ScWB₃ (space group Cmcm, orthorhombic) was studied in r2SCAN (remark: metallic, and in good metals electrons carry most of the heat), where its K/G equals 1.12, its v_l equals 8.12 km/s, its shear sound velocity equals 5.18 km/s, its Debye sound velocity v_D equals 5.69 km/s, its Debye temperature θ_D equals 789 K and its theoretical minimum κ_L equals 2.2 W/m-K.